First-principles data

- ClF3 on the silanol-free α-quartz SiO2(0001) surface terminated by Si–O–Si bridges, molecular adsorbate, areal density 0.70 nm⁻²: r²SCAN+rVV10 Bader charge on the adsorbate (net, positive for electron loss) -0.02 e, adsorbate-induced shift of the vacuum level 0.17 eV
- polar orthorhombic (Pca21) ZrO2 with Y on 6.25% of the cation sites, Ge on 3.12% of the cation sites and compensating vacancies on 1.56% of the O sites, stress-free, one quasi-random Zr29Y2GeO63 cell, single domain, axis 1 the long one and 3 along the polarization as counted from fluorite: r2SCAN meta-GGA (remark: not checked against measurements) elastic constant C44 70 GPa, elastic constant C55 62 GPa, elastic constant C66 99 GPa